Calculations on threefold vacancy beside Sc and Al in HfO2, 4 nm on 3.35 nm of SiO2 with VASP (PBEsol, Makov-Payne) yield a binding energy of 1.93 eV, a memory window of 3.04 V, a log10 retention time (s) of 4.08 and a log₁₀ of the erasing time in s of -4.72.